DFT results

AlFeNbMg [F-43m, cubic], constrained to the MgNbRuAl lattice
functional: PET-OMat-S (machine-learned potential)
incompressibility: 108 GPa

NbCo [Pnma]
functional: DFT-PBEsol
electronic DOS in a window of about ±0.4 eV centered on the Fermi energy: 1.063 states/eV per atom

VIr4Fe3 [I4/mmm]
functional: PET-OMat-S (machine-learned potential)
remark: not the ground state; doubtful: it relaxed to a cell whose proportions differ from the given one's by over 8%
incompressibility: 156 GPa

Sr2ZrPbO6 [P21/c]
functional: DFT-r2SCAN
me*: 0.47 m_e

Au3RhKC6N6 [P312, trigonal]
functional: vdW-DF2
enthalpy of formation: -0.02 eV per atom

Y2TaNbSi2 [P-4m2]
functional: PET-MAD-S 1.6 (machine-learned potential)
enthalpy of formation: -0.68 eV per atom

C18H10Se4 [P-1, triclinic]
functional: HISS
me*: 0.62 m_e

BaNb2O6 [Pmma], +2.4% biaxial strain in the (001) plane
functional: DFT-r2SCAN
lattice parameter a: 10.76 Å
unit cell dimension b: 4.017 Å
c-axis length: 6.056 Å
ρ: 5.319 g cm⁻³
mean distance to the closest neighbouring atom: 2.060 Å
smallest first-neighbour distance of barium: 2.836 Å
experimental value: unstrained BaNb2O6 (phase not stated): density = 5.44 g/cm³